Computed values

hexagonal In$_{2}$N (P6$_{3}$mc, hexagonal); DFT (r2SCAN); DOS near E$_{F}$ (about ±0.4 eV): 0.230 states/eV per atom
orthorhombic AgCuPd$_{4}$La$_{4}$ (Pmmm, orthorhombic), (1,1) superlattice; DFT (PBEsol); DOS near E$_{F}$ (about ±0.4 eV): 0.717 states/eV per atom
tetragonal Pt$_{2}$Co$_{8}$WMo (P$\bar{4}$m2, tetragonal), (1,1) superlattice; MVS (remark: doubtful); DOS near E$_{F}$ (about ±0.4 eV): 1.187 states/eV per atom; spin polarisation near the Fermi level: -58.20 %; maximum local spin moment: 1.815 Bohr magnetons
cubic GaGd$_{3}$O (Pm$\bar{3}$m, cubic); hybrid DFT (HSE06) (remark: doubtful: the run may have ended in a false, metastable or unconverged electronic or spin state); DOS near E$_{F}$ (about ±0.4 eV): 0.433 states/eV per atom; spin polarisation near the Fermi level: 29.36 %; maximum local spin moment: 7.012 Bohr magnetons
tetragonal Ni$_{2}$ZrSi$_{2}$ (I4/mmm, tetragonal); WC; DOS near E$_{F}$ (about ±0.4 eV): 0.599 states/eV per atom
tetragonal CdTlAu$_{2}$Sc$_{4}$ (P4/mmm, tetragonal), (1,1) superlattice; AM05; DOS near E$_{F}$ (about ±0.4 eV): 0.928 states/eV per atom
hexagonal In$_{2}$NiAg (P$\bar{6}$m2, hexagonal); DFT (PBEsol); DOS near E$_{F}$ (about ±0.4 eV): 0.499 states/eV per atom; Hill-averaged shear modulus G$_{H}$: 19.50 GPa; VRH-averaged elastic modulus E: 54.61 GPa; C$_{11}$: 99.73 GPa; C$_{12}$: 83.16 GPa; C$_{13}$: 75.37 GPa
Hf2TaNbCr8 (P-4m2), 2 + 2 superlattice; TM; DOS near E$_{F}$ (about ±0.4 eV): 0.713 states/eV per atom
hcp indium (P6$_{3}$/mmc, hexagonal); DFT (r2SCAN); DOS near E$_{F}$ (about ±0.4 eV): 0.455 states/eV per atom
tetragonal Mn$_{4}$BC (P4/mcc, tetragonal), (1,1) superlattice; DFT (PBEsol); DOS near E$_{F}$ (about ±0.4 eV): 1.118 states/eV per atom
orthorhombic Au$_{2}$Ti$_{3}$Hf$_{3}$ (Pmmm, orthorhombic), (1,1) superlattice; WC; DOS near E$_{F}$ (about ±0.4 eV): 0.960 states/eV per atom
La2NiPtCu4 (Pm), 1 + 1 superlattice; DFT (PBEsol); DOS near E$_{F}$ (about ±0.4 eV): 0.519 states/eV per atom
trigonal Zn$_{3}$Co$_{2}$MgSi$_{2}$ (P3m1, trigonal); AM05; DOS near E$_{F}$ (about ±0.4 eV): 0.306 states/eV per atom
trigonal Sn$_{2}$Zr$_{2}$S$_{4}$Se$_{3}$Te (P3m1, trigonal), (2,2) superlattice; r²SCAN+D3(BJ); DOS near E$_{F}$ (about ±0.4 eV): 0.172 states/eV per atom
orthorhombic Sn$_{2}$Ir$_{2}$Mg (Pmmn, orthorhombic); revTPSS; DOS near E$_{F}$ (about ±0.4 eV): 0.401 states/eV per atom
Nb3Sb (Pm-3n); MS-B86bl; DOS near E$_{F}$ (about ±0.4 eV): 0.712 states/eV per atom